Computed values

amorphous In2O3, In atom (with a share of the trapped electrons; neighbours O at 2.22, 2.23, 2.23 and 2.33 Å; nearest metal In at 3.33 Å; 3.0 Å from the defect) at interstitial H (charge -1; as a hydroxyl; nearest metals In at 2.5 Å, In at 2.6 Å, In at 2.8 Å, In at 2.9 Å and In at 3.0 Å)
functional: r2SCAN ΔSCF
remark: not checked against measurements; a learned potential made the glass; it may ionize in a larger cell; metals trap two of the electrons, and in HSE06 such forms are almost never as stable as charge +1; includes a lasting rearrangement of the glass; without the cell's charged background, about 0.2 eV higher per unit of positive charge
indium 3d core-level binding energy minus its mean value in the film without defects: -0.48 eV

amorphous oxide of In and Zn in the atomic ratio 2:1, In atom (neighbours O at 2.06, 2.17, 2.17, 2.22 and 2.23 Å; H at 1.92 Å; nearest metal In at 2.97 Å; 1.92 Å from the defect) at interstitial H (charge -1; as H on metal; nearest metals In at 1.9 Å, In at 2.0 Å, In at 2.2 Å, In at 3.0 Å and Zn at 3.3 Å)
functional: HSE06 ΔSCF on r2SCAN geometries
remark: not checked against measurements; a learned potential made the glass; usually not the lowest form at this charge; includes a lasting rearrangement of the glass; without the cell's charged background, about 0.2 eV higher per unit of positive charge
indium 3d core-level binding energy minus its mean value in the film without defects: -0.09 eV

amorphous In-Ga-Zn-O (In:Ga:Zn = 1:4:1), In atom (neighbours O at 2.04, 2.15, 2.17, 2.19, 2.22 and 2.35 Å; nearest metal Ga at 2.99 Å), pristine, quenched model 6
functional: r2SCAN ΔSCF
remark: not checked against measurements; a learned potential made the glass
indium 3d core-level binding energy minus its mean value in the film without defects: -0.36 eV

diamond-cubic Ge [Fd-3m, No. 227], pair made of an In substitutional and interstitial F, at the measured lattice, charge 0, atom: In with 1 F at 2.14 Å and 3 Ge at 2.52 to 2.53 Å, part of the defect
functional: PBEsol ΔSCF on r2SCAN geometries
remark: such values missed their lab check, which had only other elements; one k-point can split like atoms by about 0.3 eV
In 3d binding energy minus that of indium substituting for germanium in charge state -1: 0.55 eV

amorphous In-Ga-Zn-O (In:Ga:Zn = 1:1:2), In atom (with a share of the trapped electrons; neighbours O at 2.13, 2.18, 2.24 and 2.39 Å; nearest metal Ga at 2.73 Å; 1.68 Å from the defect) at an O vacancy (charge 0; the missing O was bonded to 2 In and 1 Ga; nearest metals Ga at 1.5 Å, In at 1.7 Å, In at 2.2 Å, Ga at 3.3 Å and Ga at 3.5 Å)
functional: HSE06 ΔSCF on r2SCAN geometries
remark: not checked against measurements; a learned potential made the glass
indium 3d core-level binding energy minus its mean value in the film without defects: -0.33 eV

amorphous In-Ga-Zn-O (In:Ga:Zn = 1:3:6), In atom (neighbours O at 2.11, 2.16, 2.17, 2.17 and 2.30 Å; H at 1.82 Å; nearest metal Zn at 3.16 Å; 1.82 Å from the defect) at interstitial H (charge -1; as H on metal; nearest metals In at 1.8 Å, Zn at 1.9 Å, Zn at 2.5 Å, Zn at 3.0 Å and Zn at 3.0 Å)
functional: LAK ΔSCF on r2SCAN geometries
remark: not checked against measurements; a learned potential made the glass; usually not the lowest form at this charge; without the cell's charged background, about 0.2 eV higher per unit of positive charge
indium 3d core-level binding energy minus its mean value in the film without defects: -0.69 eV

amorphous In-Ga-Zn oxide (In:Ga:Zn = 3:1:1), In atom (with a share of the trapped electrons; neighbours O at 2.01, 2.15, 2.17 and 2.36 Å; nearest metal Ga at 2.63 Å; 1.63 Å from the defect) at an O vacancy with one H 4.0 Å away (charge -1; as H on metal; the missing O was bonded to 2 In and 2 Zn; the metals nearest to the vacant site are Ga at 1.6 Å, In at 1.6 Å, Zn at 2.1 Å, Ga at 3.2 Å and Zn at 3.4 Å)
functional: r2SCAN ΔSCF
remark: not checked against measurements; a learned potential made the glass; it may ionize in a larger cell; metals trap two of the electrons, and in HSE06 such forms are almost never as stable as charge +1; without the cell's charged background, about 0.2 eV higher per unit of positive charge
indium 3d core-level binding energy minus its mean value in the film without defects: -0.78 eV

amorphous In-Ga-Zn-O (In:Ga:Zn = 2:1:1), In atom (with a share of the trapped electrons; neighbours O at 2.12, 2.15, 2.18 and 2.29 Å; nearest metal Ga at 2.66 Å; 1.68 Å from the defect) at an O vacancy with one H 3.4 Å away (charge -1; as H on metal; the missing O was bonded to 3 In and 1 Zn; the metals nearest to the vacant site are Ga at 1.6 Å, In at 1.7 Å, In at 2.4 Å, Zn at 3.0 Å and In at 3.6 Å)
functional: r2SCAN ΔSCF
remark: not checked against measurements; a learned potential made the glass; metals trap two of the electrons, and in HSE06 such forms are almost never as stable as charge +1; without the cell's charged background, about 0.2 eV higher per unit of positive charge
indium 3d core-level binding energy minus its mean value in the film without defects: -0.49 eV

amorphous In-Ga-Zn oxide (In:Ga:Zn = 1:2:1), In atom (with a share of the trapped electrons; neighbours O at 2.06, 2.15, 2.33 and 2.64 Å; nearest metal Zn at 2.53 Å; 3.44 Å from the defect) at interstitial H (charge -1; as a hydroxyl; nearest metals Zn at 2.3 Å, Zn at 2.4 Å, Ga at 2.6 Å, Zn at 2.8 Å and Ga at 3.1 Å)
functional: LAK ΔSCF on r2SCAN geometries
remark: not checked against measurements; a learned potential made the glass; metals trap two of the electrons, and in HSE06 such forms are almost never as stable as charge +1; without the cell's charged background, about 0.2 eV higher per unit of positive charge
indium 3d core-level binding energy minus its mean value in the film without defects: -0.36 eV

amorphous In-Ga-Zn-O (In:Ga:Zn = 5:1:6), In atom (neighbours O at 2.04, 2.14, 2.15 and 2.23 Å; H at 1.81 Å; nearest metal Zn at 3.10 Å; 1.81 Å from the defect) at an O vacancy holding one H (charge -1; as H on metal; the missing O was bonded to 3 In and 1 Ga; nearest metals In at 2.2 Å, In at 2.6 Å, Ga at 2.7 Å, In at 2.8 Å and In at 3.3 Å)
functional: LAK ΔSCF on r2SCAN geometries
remark: not checked against measurements; a learned potential made the glass; it may ionize in a larger cell; metals trap two of the electrons, and in HSE06 such forms are almost never as stable as charge +1; without the cell's charged background, about 0.2 eV higher per unit of positive charge
indium 3d core-level binding energy minus its mean value in the film without defects: -0.26 eV

amorphous oxide of In and Zn in the atomic ratio 5:1, In atom (neighbours O at 2.14, 2.15, 2.20, 2.33 and 2.41 Å; H at 1.77 Å; nearest metal Zn at 3.06 Å; 1.77 Å from the defect) at interstitial H (charge -1; as H on metal; nearest metals In at 1.8 Å, In at 1.9 Å, In at 3.0 Å, In at 3.5 Å and Zn at 3.6 Å)
functional: LAK ΔSCF on r2SCAN geometries
remark: not checked against measurements; a learned potential made the glass; usually not the lowest form at this charge; without the cell's charged background, about 0.2 eV higher per unit of positive charge
indium 3d core-level binding energy minus its mean value in the film without defects: 0.16 eV

amorphous In-Ga-Zn oxide (In:Ga:Zn = 2:1:3), In atom (neighbours O at 2.05, 2.05, 2.15, 2.24 and 2.28 Å; nearest metal Zn at 3.06 Å), defect-free, quenched sample 4
functional: r2SCAN ΔSCF
remark: not checked against measurements; a learned potential made the glass
indium 3d core-level binding energy minus its mean value in the film without defects: 0.12 eV

amorphous HfO2 on amorphous InGaZnO4, In atom (bonded to 3 O at 2.30 to 2.34 Å; 2.8 Å from the defect's centre; 0.1 Å into the amorphous InGaZnO4 from the interface) at an O vacancy (charge 0; 1.9 Å into the amorphous HfO2 from the interface) in a stack
functional: r2SCAN ΔSCF on HSE06 geometries
remark: atoms' shifts narrowly missed their lab check; one small model of the interface; includes a wider rearrangement of the stack; atoms move off their sites; the carrier is trapped on other atoms nearby
In 3d core-level shift (CLS) referenced to the same atom in the defect-free cell: -1.06 eV

amorphous In-Ga-Zn-O (In:Ga:Zn = 2:3:1), metal atom (of those within 4 Å) whose 1s level changes most at interstitial H (charge +1)
functional: HSE06 ΔSCF on r2SCAN geometries
remark: not checked against measurements; a learned potential made the glass; without the cell's charged background, about 0.2 eV higher per unit of positive charge; some sites aren't minima in HSE06; some sites include a lasting rearrangement of the glass
average In 3d binding energy shift for 12 sites occupied by In, with respect to the In average in the defect-free film: 0.17 eV
In 3d binding energy minus its mean value in the defect-free film (minimum over 12 In sites): -0.20 eV
shift in In 3d core-electron binding energy (ΔCEBE) from the In average of the film without defects, maximum of 12 indium sites: 0.71 eV
average In 3d chemical shift for indium bonded to 5 O (3 sites, relative to the mean indium binding energy in the defect-free film): 0.36 eV
average In 3d chemical shift for indium bonded to 6 O (8 sites, relative to the mean indium binding energy in the defect-free film): 0.11 eV

amorphous In-Ga-Zn-O (In:Ga:Zn = 10:1:1), In atom (neighbours O at 2.05, 2.09, 2.14, 2.18, 2.23 and 2.26 Å; nearest metal In at 3.06 Å; 2.78 Å from the defect) at interstitial H (charge +1; as a hydroxyl; nearest metals Zn at 2.5 Å, In at 2.7 Å, In at 2.8 Å, In at 2.8 Å and In at 3.4 Å)
functional: HSE06 ΔSCF on r2SCAN geometries
remark: not checked against measurements; a learned potential made the glass; without the cell's charged background, about 0.2 eV higher per unit of positive charge
indium 3d core-level binding energy minus its mean value in the film without defects: -0.37 eV

amorphous oxide of In and Ga in the atomic ratio 2:1, In atom (with a share of the trapped electrons; neighbours O at 2.18, 2.24 and 2.31 Å; nearest metal Ga at 3.09 Å; 2.82 Å from the defect) at interstitial H (charge -1; as a hydroxyl; nearest metals Ga at 2.3 Å, In at 2.4 Å, In at 2.5 Å, In at 2.7 Å and In at 2.8 Å)
functional: r2SCAN ΔSCF
remark: not checked against measurements; a learned potential made the glass; it may ionize in a larger cell; metals trap two of the electrons, and in HSE06 such forms are almost never as stable as charge +1; without the cell's charged background, about 0.2 eV higher per unit of positive charge
indium 3d core-level binding energy minus its mean value in the film without defects: -0.71 eV

amorphous In-Ga oxide (In:Ga = 3:1), In atom (neighbours O at 2.08, 2.09, 2.13, 2.21, 2.21 and 2.64 Å; nearest metal Ga at 3.25 Å; 2.59 Å from the defect) at interstitial H (charge +1; as a hydroxyl; nearest metals Ga at 2.2 Å, In at 2.6 Å, In at 2.6 Å, In at 2.7 Å and In at 2.7 Å)
functional: HSE06 ΔSCF on r2SCAN geometries
remark: not checked against measurements; a learned potential made the glass; without the cell's charged background, about 0.2 eV higher per unit of positive charge
indium 3d core-level binding energy minus its mean value in the film without defects: 0.35 eV

amorphous In-Ga-Zn-O (In:Ga:Zn = 3:2:1), In atom (with a share of the trapped electrons; neighbours O at 2.12, 2.20, 2.21 and 2.34 Å; nearest metal Ga at 2.69 Å; 4.77 Å from the defect) at interstitial H (charge -1; as a hydroxyl; nearest metals Ga at 2.3 Å, In at 2.5 Å, Ga at 2.5 Å, In at 2.6 Å and In at 2.9 Å)
functional: HSE06 ΔSCF on r2SCAN geometries
remark: not checked against measurements; a learned potential made the glass; metals trap two of the electrons, and in HSE06 such forms are almost never as stable as charge +1; includes a lasting rearrangement of the glass; without the cell's charged background, about 0.2 eV higher per unit of positive charge
indium 3d core-level binding energy minus its mean value in the film without defects: -0.10 eV

amorphous In-Ga-Zn-O (In:Ga:Zn = 4:1:1), In atom (with a share of the trapped electrons; neighbours O at 2.10, 2.13 and 2.14 Å; nearest metal In at 2.74 Å; 3.69 Å from the defect) at interstitial H (charge -1; as a hydroxyl; nearest metals Zn at 2.5 Å, In at 2.5 Å, In at 2.7 Å, In at 2.8 Å and In at 3.0 Å)
functional: r2SCAN ΔSCF
remark: not checked against measurements; a learned potential made the glass; metals trap two of the electrons, and in HSE06 such forms are almost never as stable as charge +1; includes a lasting rearrangement of the glass; without the cell's charged background, about 0.2 eV higher per unit of positive charge
indium 3d core-level binding energy minus its mean value in the film without defects: -0.02 eV

amorphous In-Ga-Zn-O (In:Ga:Zn = 2:1:2), In atom (neighbours O at 2.09, 2.18, 2.20, 2.22 and 2.33 Å; H at 1.81 Å; nearest metal Zn at 2.89 Å; 1.81 Å from the defect) at an O vacancy holding one H (charge +1; as H on metal; the missing O was bonded to 2 In and 1 Ga; nearest metals In at 2.0 Å, Ga at 2.0 Å, In at 2.1 Å, Ga at 3.2 Å and Zn at 3.6 Å)
functional: r2SCAN ΔSCF
remark: not checked against measurements; a learned potential made the glass; includes a lasting rearrangement of the glass; without the cell's charged background, about 0.2 eV higher per unit of positive charge
indium 3d core-level binding energy minus its mean value in the film without defects: -0.12 eV

amorphous In-Zn oxide (In:Zn = 1:1), In atom (with a share of the trapped electrons; neighbours O at 2.09, 2.38, 2.38, 2.39 and 2.48 Å; nearest metal Zn at 2.75 Å; 2.98 Å from the defect) at interstitial H (charge -1; as a hydroxyl; nearest metals Zn at 2.4 Å, Zn at 2.5 Å, Zn at 2.8 Å, Zn at 2.8 Å and Zn at 2.8 Å)
functional: LAK ΔSCF on r2SCAN geometries
remark: not checked against measurements; a learned potential made the glass; it may ionize in a larger cell; metals trap two of the electrons, and in HSE06 such forms are almost never as stable as charge +1; without the cell's charged background, about 0.2 eV higher per unit of positive charge
indium 3d core-level binding energy minus its mean value in the film without defects: -0.56 eV

amorphous oxide of In and Ga in the atomic ratio 1:5, In atom (neighbours O at 2.11, 2.12, 2.16, 2.19 and 2.20 Å; nearest metal Ga at 3.18 Å), pristine, quenched model 7
functional: HSE06 ΔSCF on r2SCAN geometries
remark: not checked against measurements; a learned potential made the glass
indium 3d core-level binding energy minus its mean value in the film without defects: -0.10 eV

a-SiO2/a-InGaZnO4 stack, In atom (bonded to 3 O at 2.00 to 2.27 Å and 1 N at 2.09 Å; bonded to the added N; 0.1 Å into the amorphous SiO2 from the interface) at an O vacancy with added N (charge -1; 1.3 Å into the amorphous InGaZnO4 from the interface) in a stack
functional: r2SCAN ΔSCF on HSE06 geometries
remark: atoms' shifts narrowly missed their lab check; one small model of the interface; includes this model's interface dipole
In 3d CLS vs. mean BE inside defect-free a-InGaZnO4: -0.47 eV

ZB InP, pair made of C incorporated on the P sublattice and S incorporated on the P sublattice, charge 0, atom: In with 1 C at 2.21 Å, 2 P at 2.58 Å and 1 S at 2.75 Å, 2.2 Å from the defect
functional: HSE06 ΔSCF on r2SCAN geometries
remark: such values missed their lab check, which had only other elements; one k-point can split like atoms by about 0.3 eV
In 3d core-electron binding energy shift (ΔCEBE) relative to the pristine lattice: 0.09 eV